DFT results

LaYAl2O6 in R32 by mBJ -> calculated VBM–CBM gap 5.02 eV
TiO2 in I4_1/amd, with the lattice vectors of HfO2 by DFT-PBEsol -> calculated minimum direct energy gap 1.863 eV; vs experimental value: unstrained TiO2 (anatase, I41/amd): smallest direct gap 3.5 eV